Simulation summary

Within HSE06+D3(BJ), trigonal K₁₀Au₂As₃P [P3m1, no. 156] (remark: doubtful: it includes the strain energy of another functional's geometry) is found to have a ΔE_mix vs. P63/mmc K₅AuAs₂ and P63/mmc K₅AuP₂ of 0.009 meV/atom.